Within DFT-PBEsol, the (010) surface of orthorhombic PtSi in Pnma (7.2 Å film) is found to have a mean NN distance of 2.377 Å, a height difference between the highest and lowest nuclei in the film of 5.381 Å and a separation of the closest pair of atoms of 2.350 Å.

Within MACE-MPA-0 (machine-learned potential), Pt3SiGe in Cmcm is found to have a transverse sound velocity vt of the polycrystalline aggregate of 1.969 km/s and a Debye temperature derived from elastic moduli of 262.4 K.

Within PET-OMat-S (machine-learned potential), a Nb_Hf center in HfZr2N3 in P-3m1, trigonal (1 in every 4 substituted) is found to have a substitution energy of 1.63 eV.

Within mBJ, cubic perovskite CsCdF3 in Pm-3m is found to have a calculated maximum gap around the Fermi energy of 6.266 eV and a calculated electronic gap between occupied and empty levels of 6.266 eV.

An In_Si center (site 1 of 5) in ordered Si2.5Ge0.5N4 in Pm, monoclinic (1 in every 10 substituted) was studied in DFT-PBE (remark: doubtful: the moment doesn't fit the electron count, so bands are partly filled on this k-mesh), where its total spin magnetic moment of the cell equals 0.721 μ_B and its maximum atom-resolved spin moment equals 0.147 μ_B.

Within optB88-vdW, ordered Sc0.75In0.25N in Cmmm, orthorhombic is found to have a formation enthalpy of -1.82 eV/atom.

Within DFT-r2SCAN, the (001) scheelite-type SrMoO4 surface in I41/a, tetragonal (9.1 Å thin film) is found to have a valence band maximum below the vacuum level of 7.44 eV.

Within PET-OMat-S (machine-learned potential), a Te_Sb center in In3P2Sb in P3m1, trigonal (1 in every 4 substituted) is found to have a substitution energy of -0.51 eV.